r²SCAN gives O6 Pd1 V2 (#2) a bulk modulus B0 of 69 GPa. r²SCAN gives scheelite hafnium germanate(001) surface an E_vac − E_CBM (semilocal DFT) of 3.04 eV and an ionization potential (semilocal DFT) of 8.06 eV. r²SCAN gives Ag1 Ba3 N1(11-20) surface (#194) a surface energy σ of 0.31 J/m². RPBE gives the (0001) surface of Bi2SeS2 (R-3m) a RPBE-calculated hydrogen adsorption energy ΔE_H* of 0.96 eV.